First-principles data

Ir in Fm$\bar{3}$m, interstitial H at the dislocation whose line lies at 60° to its 1/2⟨110⟩ Burgers vector, Burgers vector 1/2⟨110⟩, line along ⟨110⟩, glide plane (111), one defect per 8.1 Å of line by PBEsol → distance between H and its closest neighboring atom at the core 1.78 Å, Löwdin charge on H at the dislocation core -0.12 e, lowest-energy site to core center distance 5.1 Å, excess Voronoi volume of its most stable site in the clean dislocation core 4.8 %
GaN in P63mc, H on N's site at the threading edge (a-type) dislocation, Burgers vector 1/3⟨11-20⟩, line along [0001], glide plane (1-100), core structure: 5/7 ring, one defect per 10.4 Å of line by r²SCAN → distance between H and its closest neighboring atom at the core, charge 0 1.02 Å, Löwdin Q(H), core site, charge state 0 0.29 e, distance of the lowest-energy site from the dislocation core centre, charge state 0 0.4 Å, excess Voronoi volume of its most stable site in the clean dislocation core, for charge state 0 -3.5 %
Ru in P6$_3$/mmc, H interstitial at a prismatic ⟨a⟩ edge dislocation, Burgers vector 1/3⟨11-20⟩, line along [0001], glide plane (1-100), one defect per 8.5 Å of line by PBEsol → bulk value of the shortest H bond length 1.92 Å, q_Löwdin(H), bulk -0.12 e
Rh in Fm$\bar{3}$m, H on an interstitial site at the 90° (edge) 1/2⟨110⟩ dislocation, Burgers vector 1/2⟨110⟩, line along ⟨112⟩, glide plane (111), one defect per 9.3 Å of line by PBEsol → distance between H and its closest neighboring atom at the core 1.87 Å, Löwdin charge on H at the dislocation core -0.12 e, lowest-energy site to core center distance 4.9 Å, excess Voronoi volume of its most stable site in the clean dislocation core 5.6 %
SiC in P6$_3$mc, H interstitial at an a-type TED, 4H polytype, Burgers vector 1/3⟨11-20⟩, line along [0001], glide plane (1-100), lowest core structure found, one defect per 10.1 Å of line by r²SCAN → distance between H and its closest neighboring atom at the core, charge -1 1.1 Å, Löwdin Q(H), core site, charge state -1 0.19 e, distance of the lowest-energy site from the dislocation core centre, charge state -1 0.4 Å, excess Voronoi volume of its most stable site in the clean dislocation core, for charge state -1 21.1 %
Si in Fd$\bar{3}$m, interstitial hydrogen atom at a 30° Shockley partial dislocation, Burgers vector 1/6⟨112⟩, line along ⟨110⟩, glide plane (111), core structure: glide set, with its core atoms paired along the line, one defect per 15.4 Å of line by r²SCAN → distance between H and its closest neighboring atom at the core, charge +1 1.67 Å, Löwdin Q(H), core site, charge state +1 -0.10 e, distance of the lowest-energy site from the dislocation core centre, charge state +1 0.8 Å, excess Voronoi volume of its most stable site in the clean dislocation core, for charge state +1 0.3 %
Ni in Fm$\bar{3}$m, H on an interstitial site at the 90° (edge) 1/2⟨110⟩ dislocation, Burgers vector 1/2⟨110⟩, line along ⟨112⟩, glide plane (111), one defect per 8.7 Å of line by RPBE → distance between H and its closest neighboring atom at the core 1.76 Å, Löwdin charge on H at the dislocation core -0.27 e, local magnetic moment of H at the dislocation core (Hirshfeld partitioning) 0.01 μB, lowest-energy site to core center distance 4.6 Å, excess Voronoi volume of its most stable site in the clean dislocation core 5.3 %
Ge in Fd$\bar{3}$m, interstitial hydrogen atom at a 90° Shockley partial dislocation, Burgers vector 1/6⟨112⟩, line along ⟨110⟩, glide plane (111), core structure: glide set, with the double-period reconstruction, one defect per 16.1 Å of line by r²SCAN → nearest-neighbor distance of H in bulk, q = +1 1.66 Å, Löwdin charge of H in the bulk, charge state +1 -0.07 e
GaAs in F-43m, interstitial H at the Ga core of the 30° Shockley partial, Burgers vector 1/6⟨112⟩, line along ⟨110⟩, glide plane (111), core structure: glide set, with its core atoms paired along the line, one defect per 16.0 Å of line by r²SCAN → nearest-neighbor distance of H in bulk, q = +1 1.54 Å, Löwdin charge of H in the bulk, charge state +1 -0.03 e